| Compound | Space group | System | Method | Remark | Anisotropic ¹⁹⁵Pt hyperfine coupling constant b (A∥ = a + 2b) [MHz] |
|---|---|---|---|---|---|
| diamond cubic Si | - | As–Pt complex (AsSi–PtSi), charge -1, spin 1, about C3v symmetry, nucleus: Pt with 3 Si at 2.31 Å and 1 As at 2.42 Å, part of the defect and with the most spin | PBEsol on HSE06 geometries | transition-metal guests' couplings missed their lab check; the ground state is unsure; sensitive to the k-mesh; the orbital term is left out, and may be large | -78.6 |
| GaInO4Zn | P2/m | Pt dopant on a Ga site (PtGa), Ga and Zn ordered in rows, charge +2, spin 1/2, about C1 symmetry, nucleus: Pt with 5 O at 1.85 to 2.03 Å, part of the defect and with the most spin | DD-PBE0 on HSE06 geometries | transition-metal guests' couplings missed their lab check; the orbital term is left out, and may be large | -256 |
| β-Si3N4 | P63/m | Pt on Si's site, charge -3, spin 1/2, about C1 symmetry, nucleus: Pt with 4 N at 2.00 to 2.28 Å and 1 Si at 2.30 Å, part of the defect and with the most spin | HSE | transition-metal guests' couplings missed their lab check; the orbital term is left out, and may be large | 257 |